Calculated properties

bulk GaSb (F-43m) in which O substitutes for 6.25% of the Sb (N_O = 1.1×10²¹ cm⁻³), periodic charge-neutral dopants, lattice of the undoped crystal from vdW-corrected r2SCAN (rVV10), site point group 3m, no spin-orbit coupling; r²SCAN (remark: not checked against measurements; another form is close in energy, and other methods may prefer it; its carriers are neither clearly free nor bound; the conduction band edge is ill-defined); shift on doping of the lowest level into which the conduction band edge splits -1.056 eV; spectral weight of the lowest level into which the conduction band edge splits 52 %; shift on doping of the second-lowest level into which the conduction band edge splits 0.701 eV; spectral weight of the second-lowest level into which the conduction band edge splits 26 %; shift on doping of the third-lowest level into which the conduction band edge splits 1.148 eV; spectral weight of the third-lowest level into which the conduction band edge splits 14 %
cubic SiC (3C, F-43m) with 6.25% of the carbon atoms replaced by zinc (3.0×10²¹ cm⁻³), neutral dopants arranged periodically, fixed undoped r2SCAN cell, without spin-orbit interaction; TASK on r2SCAN geometries (remark: not checked against measurements; the conduction band edge is ill-defined); shift on doping of the lowest level into which the conduction band edge splits (minority spin) -0.193 eV; spectral weight of the lowest level into which the conduction band edge splits (minority spin) 28 %; shift on doping of the second-lowest level into which the conduction band edge splits (minority spin) 0.391 eV; spectral weight of the second-lowest level into which the conduction band edge splits (minority spin) 63 %
4H-SiC (space group P6₃mc) in which Ti replaces 6.25% of the C atoms (3.0×10²¹ cm⁻³), neutral dopant in a periodic supercell, quasi-cubic site with 4 Si neighbors, undoped r2SCAN lattice parameters, Cs site symmetry, without SOC; r²SCAN (remark: not checked against measurements; the structure may be peculiar to so small a cell; the conduction band edge is ill-defined); shift on doping of the lowest level into which the conduction band edge splits -1.132 eV; spectral weight of the lowest level into which the conduction band edge splits 10 %; shift on doping of the second-lowest level into which the conduction band edge splits -0.185 eV; spectral weight of the second-lowest level into which the conduction band edge splits 21 %; shift on doping of the third-lowest level into which the conduction band edge splits -0.070 eV; spectral weight of the third-lowest level into which the conduction band edge splits 16 %
F-43m BAs containing 5.7×10²⁰ cm⁻³ of Te_As defects (1.56% of As sites), neutral dopants arranged periodically, fixed undoped r2SCAN cell, without spin-orbit interaction; LAK on r2SCAN geometries (remark: not checked against measurements); shift on doping of the lowest level into which the conduction band edge splits -0.073 eV; spectral weight of the lowest level into which the conduction band edge splits 81 %; shift on doping of the second-lowest level into which the conduction band edge splits -0.012 eV; spectral weight of the second-lowest level into which the conduction band edge splits 18 %
2H-WS2 (P63/mmc) with F on 6.25% of the S sites (2.3×10²¹ cm⁻³), bulk layered crystal, periodic array of neutral dopants, at the undoped r2SCAN+rVV10 lattice, site symmetry m, no spin-orbit coupling; TASK on r2SCAN+rVV10 geometries (remark: not checked against measurements; another form is close in energy, and other methods may prefer it; the conduction band edge is ill-defined); shift on doping of the lowest level into which the conduction band edge splits (majority spin) -0.226 eV; spectral weight of the lowest level into which the conduction band edge splits (majority spin) 21 %; shift on doping of the second-lowest level into which the conduction band edge splits (majority spin) -0.033 eV; spectral weight of the second-lowest level into which the conduction band edge splits (majority spin) 16 %; shift on doping of the third-lowest level into which the conduction band edge splits (majority spin) 0.049 eV; spectral weight of the third-lowest level into which the conduction band edge splits (majority spin) 23 %
I-doped 2H-MoS2 (P63/mmc) with 1% of S sites substituted (3.7×10²⁰ cm⁻³), layered bulk, periodic dopants (q = 0), undoped r2SCAN+rVV10 cell, w/o SOC; TASK on r2SCAN+rVV10 geometries (remark: not checked against measurements; its carriers are neither clearly free nor bound; the conduction band edge is ill-defined); shift on doping of the lowest level into which the conduction band edge splits (majority spin) -0.218 eV; spectral weight of the lowest level into which the conduction band edge splits (majority spin) 28 %; shift on doping of the second-lowest level into which the conduction band edge splits (majority spin) 0.004 eV; spectral weight of the second-lowest level into which the conduction band edge splits (majority spin) 59 %; shift on doping of the third-lowest level into which the conduction band edge splits (majority spin) 0.149 eV; spectral weight of the third-lowest level into which the conduction band edge splits (majority spin) 10 %
F-43m AlSb containing 5.4×10²⁰ cm⁻³ of Sn_Al defects (3.12% of Al sites), neutral dopants in a periodic supercell, lattice constants fixed at the undoped r2SCAN+rVV10 values, without SOC; HSE06 on r2SCAN geometries (remark: not checked against measurements; the conduction band edge is ill-defined); shift on doping of the lowest level into which the conduction band edge splits (minority spin) -0.124 eV; spectral weight of the lowest level into which the conduction band edge splits (minority spin) 48 %; shift on doping of the second-lowest level into which the conduction band edge splits (minority spin) 0.056 eV; spectral weight of the second-lowest level into which the conduction band edge splits (minority spin) 50 %
bulk InP (F-43m) in which N substitutes for 6.25% of the P (N_N = 1.2×10²¹ cm⁻³), neutral dopants in a periodic supercell, lattice constants fixed at the undoped r2SCAN+rVV10 values, without SOC; LAK on r2SCAN geometries (remark: not checked against measurements); shift on doping of the lowest level into which the conduction band edge splits -0.672 eV; spectral weight of the lowest level into which the conduction band edge splits 74 %; shift on doping of the second-lowest level into which the conduction band edge splits 0.871 eV; spectral weight of the second-lowest level into which the conduction band edge splits 15 %; shift on doping of the third-lowest level into which the conduction band edge splits 1.488 eV; spectral weight of the third-lowest level into which the conduction band edge splits 9 %
MgZnO2:W (space group Pmc2₁) with W substituting 12.5% of Mg, [W_Mg] = 2.6×10²¹ cm⁻³, non-SOC calculation, ordered alloy host at its undoped r2SCAN lattice constants, periodic neutral impurity array; LAK on r2SCAN geometries (remark: not checked against measurements; the host is distorted throughout the cell; the conduction band edge is ill-defined); shift on doping of the lowest level into which the conduction band edge splits (majority spin) -1.502 eV; spectral weight of the lowest level into which the conduction band edge splits (majority spin) 43 %; shift on doping of the second-lowest level into which the conduction band edge splits (majority spin) 0.933 eV; spectral weight of the second-lowest level into which the conduction band edge splits (majority spin) 46 %
Sn-doped 2H-WSe2 (P63/mmc) with 4.17% of W sites substituted (6.7×10²⁰ cm⁻³), bulk layered compound, periodically repeated neutral dopant, undoped r2SCAN+rVV10 lattice parameters, site symmetry -6m2, scalar-relativistic; TASK on r2SCAN+rVV10 geometries (remark: not checked against measurements; another form is close in energy, and other methods may prefer it); shift on doping of the lowest level into which the conduction band edge splits (majority spin) -0.365 eV; spectral weight of the lowest level into which the conduction band edge splits (majority spin) 10 %; shift on doping of the second-lowest level into which the conduction band edge splits (majority spin) -0.302 eV; spectral weight of the second-lowest level into which the conduction band edge splits (majority spin) 8 %; shift on doping of the third-lowest level into which the conduction band edge splits (majority spin) -0.097 eV; spectral weight of the third-lowest level into which the conduction band edge splits (majority spin) 36 %
F-43m SiGe containing 7.3×10²⁰ cm⁻³ of O_Ge defects (3.12% of Ge sites), ordered alloy, periodic array of neutral dopants, at the undoped r2SCAN lattice, site symmetry mm2, no spin-orbit coupling; HSE06 on r2SCAN geometries (remark: not checked against measurements); shift on doping of the lowest level into which the conduction band edge splits -0.013 eV; spectral weight of the lowest level into which the conduction band edge splits 82 %; shift on doping of the second-lowest level into which the conduction band edge splits 0.127 eV; spectral weight of the second-lowest level into which the conduction band edge splits 10 %
InAlP2, P-4m2 phase, with 6.25% of P replaced by Te (1.4 × 10^21 cm^-3), non-SOC calculation, ordered alloy host at its undoped r2SCAN lattice constants, periodic neutral impurity array; LAK on r2SCAN geometries (remark: not checked against measurements); shift on doping of the lowest level into which the conduction band edge splits -0.361 eV; spectral weight of the lowest level into which the conduction band edge splits 40 %; shift on doping of the second-lowest level into which the conduction band edge splits 0.060 eV; spectral weight of the second-lowest level into which the conduction band edge splits 49 %; shift on doping of the third-lowest level into which the conduction band edge splits 0.221 eV; spectral weight of the third-lowest level into which the conduction band edge splits 9 %
β-Ga2O3:Pb (C2/m, [Pb] = 6.3×10²⁰ cm⁻³, on 1.67% of Ga sites), neutral dopants periodically arranged on Cs sites with 6-fold oxygen coordination, undoped lattice constants from r2SCAN, SOC omitted; TASK on r2SCAN geometries (remark: not checked against measurements; another form is close in energy, and other methods may prefer it; the conduction band edge is ill-defined); shift on doping of the lowest level into which the conduction band edge splits (minority spin) -1.048 eV; spectral weight of the lowest level into which the conduction band edge splits (minority spin) 27 %; shift on doping of the second-lowest level into which the conduction band edge splits (minority spin) 0.266 eV; spectral weight of the second-lowest level into which the conduction band edge splits (minority spin) 72 %
4H-SiC (space group P6₃mc) in which Be replaces 6.25% of the C atoms (3.0×10²¹ cm⁻³), ordered array of neutral impurities on quasi-cubic (k) sites, 4 nearest-neighbor Si, pure host's r2SCAN lattice, local symmetry 3m, spin-orbit coupling neglected; HSE06 on r2SCAN geometries (remark: not checked against measurements; another form is close in energy, and other methods may prefer it; the conduction band edge is ill-defined); shift on doping of the lowest level into which the conduction band edge splits (minority spin) -0.033 eV; spectral weight of the lowest level into which the conduction band edge splits (minority spin) 46 %; shift on doping of the second-lowest level into which the conduction band edge splits (minority spin) 0.434 eV; spectral weight of the second-lowest level into which the conduction band edge splits (minority spin) 27 %; shift on doping of the third-lowest level into which the conduction band edge splits (minority spin) 0.522 eV; spectral weight of the third-lowest level into which the conduction band edge splits (minority spin) 20 %
MgZnO2:Ge (space group Pmc2₁) with Ge substituting 12.5% of Mg, [Ge_Mg] = 2.6×10²¹ cm⁻³, non-SOC calculation, ordered alloy host at its undoped r2SCAN lattice constants, periodic neutral impurity array; r²SCAN (remark: not checked against measurements; the host is distorted throughout the cell; the conduction band edge is ill-defined); shift on doping of the lowest level into which the conduction band edge splits -1.720 eV; spectral weight of the lowest level into which the conduction band edge splits 35 %; shift on doping of the second-lowest level into which the conduction band edge splits 0.836 eV; spectral weight of the second-lowest level into which the conduction band edge splits 58 %
2H-WS2 (P63/mmc) doped on the S site to Cl/(Cl + S) = 6.25% (2.3×10²¹ cm⁻³), bulk van der Waals crystal, ordered neutral dopants, lattice fixed at undoped-host r2SCAN+rVV10 values, 3m site, without spin-orbit coupling; TASK on r2SCAN+rVV10 geometries (remark: not checked against measurements; another form is close in energy, and other methods may prefer it; its carriers are neither clearly free nor bound; the conduction band edge is ill-defined); shift on doping of the lowest level into which the conduction band edge splits -0.480 eV; spectral weight of the lowest level into which the conduction band edge splits 19 %; shift on doping of the second-lowest level into which the conduction band edge splits -0.188 eV; spectral weight of the second-lowest level into which the conduction band edge splits 31 %; shift on doping of the third-lowest level into which the conduction band edge splits -0.067 eV; spectral weight of the third-lowest level into which the conduction band edge splits 30 %
2H-MoS2 (P63/mmc) with Zr on 4.17% of the Mo sites (7.7×10²⁰ cm⁻³), bulk layered crystal, periodic array of neutral dopants, at the undoped r2SCAN+rVV10 lattice, no spin-orbit coupling; r2SCAN on r2SCAN+rVV10 geometries (remark: not checked against measurements; its carriers just fill a band of the ordered array, and might be free in a random alloy); shift on doping of the lowest level into which the conduction band edge splits 0.006 eV; spectral weight of the lowest level into which the conduction band edge splits 59 %; shift on doping of the second-lowest level into which the conduction band edge splits 0.089 eV; spectral weight of the second-lowest level into which the conduction band edge splits 35 %
β-Ga2O3 (C2/m) with As on 8.33% of the Ga sites (3.2×10²¹ cm⁻³), periodic array of neutral dopants, site beside 6 O, at the undoped r2SCAN lattice, site symmetry m, no spin-orbit coupling; HSE06 on r2SCAN geometries (remark: not checked against measurements; the conduction band edge is ill-defined); shift on doping of the lowest level into which the conduction band edge splits -2.729 eV; spectral weight of the lowest level into which the conduction band edge splits 30 %; shift on doping of the second-lowest level into which the conduction band edge splits 0.628 eV; spectral weight of the second-lowest level into which the conduction band edge splits 68 %
MgZnO2 in space group Pmc2₁ with 3.12% Sb substitution on the Zn sublattice, 6.6×10²⁰ cm⁻³, chemically ordered alloy, supercell of neutral dopants, lattice constants from undoped r2SCAN, m dopant site, SOC not included; TASK on r2SCAN geometries (remark: not checked against measurements; another form is close in energy, and other methods may prefer it); shift on doping of the lowest level into which the conduction band edge splits -2.491 eV; spectral weight of the lowest level into which the conduction band edge splits 11 %; shift on doping of the second-lowest level into which the conduction band edge splits 0.134 eV; spectral weight of the second-lowest level into which the conduction band edge splits 87 %
SiGe (F-43m) with S on 3.12% of the Si sites (7.3×10²⁰ cm⁻³), ordered alloy, periodic array of neutral dopants, at the undoped r2SCAN lattice, site symmetry -43m, no spin-orbit coupling; LAK on r2SCAN geometries (remark: not checked against measurements; another form is close in energy, and other methods may prefer it; its carriers are neither clearly free nor bound; the conduction band edge is ill-defined); shift on doping of the lowest level into which the conduction band edge splits -0.328 eV; spectral weight of the lowest level into which the conduction band edge splits 32 %; shift on doping of the second-lowest level into which the conduction band edge splits -0.027 eV; spectral weight of the second-lowest level into which the conduction band edge splits 29 %; shift on doping of the third-lowest level into which the conduction band edge splits 0.171 eV; spectral weight of the third-lowest level into which the conduction band edge splits 37 %
P4̅m2 InAlP2 with Ge at 6.8×10²⁰ cm⁻³ on 3.12% of P sites, non-SOC calculation, ordered alloy host at its undoped r2SCAN lattice constants, periodic neutral impurity array; TASK on r2SCAN geometries (remark: not checked against measurements); shift on doping of the lowest level into which the conduction band edge splits (minority spin) 0.001 eV; spectral weight of the lowest level into which the conduction band edge splits (minority spin) 49 %; shift on doping of the second-lowest level into which the conduction band edge splits (minority spin) 0.046 eV; spectral weight of the second-lowest level into which the conduction band edge splits (minority spin) 49 %
4H-SiC (space group P6₃mc) in which Mn replaces 6.25% of the Si atoms (3.0×10²¹ cm⁻³), ordered array of neutral impurities on quasi-cubic (k) sites, 4 nearest-neighbor C, pure host's r2SCAN lattice, local symmetry 3m, spin-orbit coupling neglected; LAK on r2SCAN geometries (remark: not checked against measurements; another form is close in energy, and other methods may prefer it; the conduction band edge is ill-defined); shift on doping of the lowest level into which the conduction band edge splits (minority spin) -0.240 eV; spectral weight of the lowest level into which the conduction band edge splits (minority spin) 33 %; shift on doping of the second-lowest level into which the conduction band edge splits (minority spin) -0.150 eV; spectral weight of the second-lowest level into which the conduction band edge splits (minority spin) 25 %; shift on doping of the third-lowest level into which the conduction band edge splits (minority spin) 0.181 eV; spectral weight of the third-lowest level into which the conduction band edge splits (minority spin) 21 %
rutile GeO2 (P42/mnm) with Ti on 4.17% of the Ge sites (1.5×10²¹ cm⁻³), periodic array of neutral dopants, at the undoped r2SCAN lattice, no spin-orbit coupling; r²SCAN (remark: not checked against measurements); shift on doping of the lowest level into which the conduction band edge splits 0.180 eV; spectral weight of the lowest level into which the conduction band edge splits 72 %; shift on doping of the second-lowest level into which the conduction band edge splits 0.239 eV; spectral weight of the second-lowest level into which the conduction band edge splits 22 %